Simulation summary

1. SiO₂/Si(110) abrupt interface with P substituted for Si, sheet concentration of 1.59×10¹⁴ atoms/cm²: r2SCAN meta-GGA (remark: a nearly equal site gives another shift; an idealized interface; this method failed its lab check) interfacial segregation energy (Si bulk reference) 0.00 eV